When an O atom (neighbours Zn at 1.97 Å (which has 4 O), Zn at 2.01 Å (4 O), In at 2.09 Å (5 O), In at 2.24 Å (5 O); 2.53 Å from the defect) at an O vacancy with one H 2.4 Å away (charge -1; as H on metal; the missing O was bonded to 2 In and 2 Zn; the metals nearest to the vacant site are In at 1.8 Å, Zn at 2.2 Å, In at 2.4 Å, Zn at 2.4 Å and Zn at 3.5 Å) in amorphous In-Zn oxide (In:Zn = 1:2) is calculated with HSE06 on r2SCAN geometries (remark: such values missed their lab check; a learned potential made the glass; it may ionize in a larger cell; metals trap two of the electrons, and in HSE06 such forms are almost never as stable as charge +1), the ¹⁷O NMR quadrupolar coupling parameter C_Q is 1.48 MHz and the asymmetry parameter of the nuclear quadrupole interaction is 0.10.
When an O atom (bonded to 1 In and 3 Zn; 3.91 Å from the defect) at interstitial H (charge -1; as H on metal; nearest metals Zn at 1.5 Å, Zn at 1.8 Å, Zn at 2.1 Å, Zn at 2.7 Å and Zn at 3.1 Å) in a-InZnO (In:Zn = 1:3) is calculated with r2SCAN meta-GGA (remark: such values missed their lab check; a learned potential made the glass; usually not the lowest form at this charge), the ¹⁷O NMR quadrupolar coupling parameter C_Q is 3.39 MHz and the asymmetry parameter of the nuclear quadrupole interaction is 0.71.
When an O atom (bonded to 3 In and 1 Ga; 3.34 Å from the defect) at interstitial H (charge -1; as a hydroxyl; nearest metals In at 2.6 Å, In at 2.7 Å, In at 2.7 Å, In at 3.0 Å and In at 3.1 Å) in In-Ga-Zn oxide (amorphous, 4:1:1 metal atomic ratio) is calculated with HSE06 on r2SCAN geometries (remark: such values missed their lab check; a learned potential made the glass; it may ionize in a larger cell; metals trap two of the electrons, and in HSE06 such forms are almost never as stable as charge +1), the ¹⁷O NMR quadrupolar coupling parameter C_Q is 2.51 MHz.
When an O atom (neighbours Ga at 1.88 Å (which has 4 O), Zn at 1.97 Å (4 O), In at 2.22 Å (6 O), Ga at 2.26 Å (5 O); 3.1 Å from the defect) at an O vacancy holding two H (charge 0; as two H on metals; the missing O was bonded to 2 Ga and 2 Zn; nearest metals Zn at 1.9 Å, Ga at 2.0 Å, Ga at 2.1 Å, Zn at 2.4 Å and Zn at 3.4 Å) in In-Ga-Zn oxide (amorphous, 1:3:2 metal atomic ratio) is calculated with LAK on r2SCAN geometries (remark: such values missed their lab check; a learned potential made the glass), the ¹⁷O NMR quadrupolar coupling parameter C_Q is -3.14 MHz and the asymmetry parameter of the nuclear quadrupole interaction is 0.73.
When an O atom (bonded to 1 In and 3 Zn; 2.77 Å from the defect) at an O vacancy (charge 0; the missing O was bonded to 1 In and 2 Zn; nearest metals In at 1.2 Å, Zn at 1.8 Å, Zn at 1.8 Å, In at 3.4 Å and Zn at 3.5 Å) in a-InZnO (In:Zn = 1:1) is calculated with LAK on r2SCAN geometries (remark: such values missed their lab check; a learned potential made the glass), the ¹⁷O NMR quadrupolar coupling parameter C_Q is 1.33 MHz.
We ran LAK on r2SCAN geometries on an O atom (bonded to 2 Ga and 2 Zn; 2.50 Å from the defect) at an O vacancy (charge 0; the missing O was bonded to 2 Ga and 1 Zn; nearest metals Zn at 1.6 Å, Ga at 1.7 Å, Ga at 2.3 Å, Ga at 2.8 Å and Zn at 3.7 Å) in In-Ga-Zn oxide (amorphous, 1:2:1 metal atomic ratio) (remark: such values missed their lab check; a learned potential made the glass) and found that its ¹⁷O NMR quadrupolar coupling parameter C_Q is -4.22 MHz.
We ran r2SCAN with semicore states on an O atom (bonded to 3 In and 1 Zn at 2.02 to 2.15 Å) in amorphous In-Ga-Zn oxide (In:Ga:Zn = 3:1:1) (defect-free, quenched sample 6) (remark: such values missed their lab check; a learned potential made the glass) and found that its ¹⁷O NMR quadrupolar coupling parameter C_Q is -1.73 MHz.
We ran r2SCAN meta-GGA on an O atom (bonded to 5 Zn; 3.65 Å from the defect) at interstitial H (charge +1; as a hydroxyl; nearest metals Ga at 2.5 Å, Zn at 2.6 Å, Zn at 2.9 Å, Zn at 2.9 Å and Zn at 3.0 Å) in amorphous Ga-Zn oxide (Ga:Zn = 1:5) (remark: such values missed their lab check; a learned potential made the glass) and found that its ¹⁷O NMR quadrupolar coupling parameter C_Q is 2.29 MHz and its asymmetry parameter of the nuclear quadrupole interaction is 0.38.
When an O atom (bonded to 2 In and 1 Ga at 1.91 to 2.15 Å) (the higher in coupling of 2 such) in a-InGaO (In:Ga = 1:2) (defect-free, quenched sample 3) is calculated with r2SCAN with semicore states (remark: such values missed their lab check; a learned potential made the glass), the ¹⁷O NMR quadrupolar coupling parameter C_Q is 4.67 MHz.
We ran LAK on r2SCAN geometries on an O atom (bonded to 3 Ga; 3.67 Å from the defect) at an O vacancy (charge +2; the missing O was bonded to 3 Ga; nearest metals Ga at 2.0 Å, Ga at 2.0 Å, Ga at 2.3 Å, Ga at 2.8 Å and Ga at 3.0 Å) in a-InGaO (In:Ga = 1:5) (remark: such values missed their lab check; a learned potential made the glass) and found that its ¹⁷O NMR quadrupolar coupling parameter C_Q is 4.71 MHz.
When an O atom (bonded to 3 In and 1 Zn; 2.75 Å from the defect) at an O vacancy (charge +2; the missing O was bonded to 2 In and 1 Ga; nearest metals In at 2.0 Å, In at 2.3 Å, Ga at 2.5 Å, In at 3.1 Å and In at 3.4 Å) in In-Ga-Zn oxide (amorphous, 2:1:1 metal atomic ratio) is calculated with HSE06 on r2SCAN geometries (remark: such values missed their lab check; a learned potential made the glass; includes a lasting rearrangement of the glass), the ¹⁷O NMR quadrupolar coupling parameter C_Q is -1.88 MHz.
When an O atom (bonded to 4 In; 2.59 Å from the defect) at an O vacancy holding two H (charge 0; as two H on metals; the missing O was bonded to 4 In; nearest metals In at 2.2 Å, In at 2.2 Å, In at 2.3 Å, In at 2.4 Å and Ga at 3.7 Å) in a-InGaO (In:Ga = 2:1) is calculated with r2SCAN meta-GGA (remark: such values missed their lab check; a learned potential made the glass), the ¹⁷O NMR quadrupolar coupling parameter C_Q is 2.24 MHz and the asymmetry parameter of the nuclear quadrupole interaction is 0.85.